First-principles data

## Sc6RuCo (space group I4/mmm), neutral Sc vacancy (4-fold site), 32-atom cell
r²SCAN results
remark: doubtful
total spin magnetic moment of the cell: 10.46 μ_B

## Pt6Ga8Ge (space group R-3), (0001) surface, 10.5 Å film
r2SCAN+SOC results
remark: doubtful
average DOS within approximately ±0.2 eV of the Fermi level: 0.282 states/eV per atom

## Y2O2Cl5 (space group #65)
PBEsol results
formation enthalpy: -1.6 eV atom⁻¹

## GaAgSc (10-10) surface (space group #189), 6.4 Å film
HSE06 results
remark: doubtful: it includes the strain energy of another functional's geometry
surface energy γ: 1.5 J/m²

## Pt3S2Se2Te2 (space group #8), neutral point defect V_{Te} (site 2 of 2), 36-atom cell, from the pure elements
r2SCAN+D3(BJ) results
energy of formation: 2.0 eV

## LuLiTe2 (11-20) surface (space group #166), 10.5 Å film
HISS+SOC results
electron affinity χ: 3.4 eV

## Al4Ag3AuSr2 (space group #115), neutral point defect V_{Al} (site 2 of 3), 30-atom cell
PBEsol results
average DOS within approximately ±0.4 eV of the Fermi level: 0.504 states/eV per atom

## MgScSe2 (space group P-3m1), S substituting for Se (next to 3 Mg and 3 Sc), 1 in 18
rMS-RPBEl results
average DOS within approximately ±0.4 eV of the Fermi level: 0.342 states/eV per atom

## AlAu2Pd2 (space group #139)
LDA results
average volume per atom: 15 Å^3/atom

## Ca4Rh2Zn3 (space group C2/m), (001) surface, 13.1 Å film
SG4 results
remark: doubtful
average DOS within approximately ±0.2 eV of the Fermi level: 0.639 states/eV per atom

## α-V2O5 (100) surface, 5.3 Å film
HSE06 results
calculated electronic band gap: 4.4 eV
experiment: V2O5 (Pmmn): band gap 2.17 eV (n-type, bulk oxide)

## TiNb5 (space group C2/m), W substituting for Ti, 1 in 4
PET-MAD-S 1.6 (machine-learned potential) results
ΔE_sub: -0.3 eV

## Ga2In3Te5 (space group #12), point defect Hg_{Ga}, 1 in 6
MACE-MPA-0 (machine-learned potential) results
ΔE_sub: 0.3 eV

## Ga3InTe3S (space group #156), neutral point defect V_{Ga} (site 2 of 3), 32-atom cell
PBE0 results
remark: doubtful
total spin magnetic moment of the cell: 0.500 μ_B
max. atomic spin moment m_s: 0.076 μ_B

## In2Ga4AlSb7 (space group Imm2), neutral Sb-on-In antisite, 28-atom cell, from the pure elements
HSE06 results
remark: doubtful: it includes the strain energy of another functional's geometry
energy of formation: 1.8 eV

## PdVS2 (11-20) surface (space group #187), 9.2 Å film
r²SCAN results
surface energy γ: 1.1 J/m²

## Fr5BrClI3 (space group #8)
PBEsol results
formation enthalpy: -1.7 eV atom⁻¹

## KB2TaO6 (space group #31), neutral point defect V_{B}, 40-atom cell
PBEsol results
total spin magnetic moment of the cell: 1 μ_B
max. atomic spin moment m_s: 0.318 μ_B

## AlPd2Sr (10-10) surface (space group #166), 10.0 Å film
optPBE-vdW results
calculated electronic band gap: 0.0 eV

## Sn3Cu2AuNi6 (space group #139), neutral point defect H_{i}, 24-atom cell
r2SCAN+rVV10 results
average DOS within approximately ±0.4 eV of the Fermi level: 0.491 states/eV per atom

## LaPdIn2 (space group Cmcm), (001) surface, 11.2 Å film
r²SCAN results
⟨d_NN⟩: 2.881 Å
film thickness (nucleus to nucleus): 10.22 Å
minimum interatomic distance: 2.756 Å

## zero-dimensional perovskite PbCs4Br6, point defect Bi_{Pb}, 1 in 4
optPBE-vdW results
remark: doubtful: it includes the strain energy of another functional's geometry
ΔE_sub: 2.3 eV

## TiRh2, (010) film, about 8 Å thick, with Ir for the outermost Rh
HISS results
calculated electronic band gap: 0.0 eV

## WNb4C2N3 (space group #156)
PBEsol results
average DOS within approximately ±0.4 eV of the Fermi level: 0.342 states/eV per atom
G_VRH: 191.6 GPa
Hill Young's modulus E_H: 480.6 GPa
C11: 572.7 GPa
C12: 215.0 GPa
C13: 152.0 GPa

## Zn2AgMg (space group #119)
r²SCAN results
average volume per atom: 16 Å^3/atom

## AlB2N3 (space group #115), point defect Si_{B} (site 2 of 2), 25% Si
HSE06 results
calculated widest DOS gap near the Fermi level E_F: 3.277 eV
calculated E_gap (HOMO-LUMO): 0.000 eV

## MgScCo4B4 (space group P4/mmm), neutral Co-on-B antisite (site 2 of 2), 40-atom cell, from the pure elements
PBEsol results
energy of formation: 2.3 eV

## CoY2MgO6 (11-20) surface (space group #148), 10.8 Å film
HSE06 results
ionization potential (IP): 7.2 eV

## WMoO3 (space group #161)
PBEsol+DMFT results
largest long-lived d-shell local moment in the paramagnetic state: 0.000 μ_B
largest unscreened (instantaneous) d-shell local moment: 1.591 μ_B
QP mass enhancement: 1.065

## Mg2NaRbP2 (space group #99)
r2SCAN+D3(BJ) results
relative permittivity ε_r (electronic contribution, averaged over directions): 5.684
orientationally averaged refractive index in the long-wavelength limit: 2.384

## ZnY3N (100) surface (space group #63), 7.0 Å film
BEEF-vdW results
WF: 2.8 eV

## Bi2Sb2SeTe5 (space group #12), neutral point defect V_{Sb}, 40-atom cell
EV93 results
remark: doubtful
total spin magnetic moment of the cell: 0.075 μ_B
max. atomic spin moment m_s: 0.008 μ_B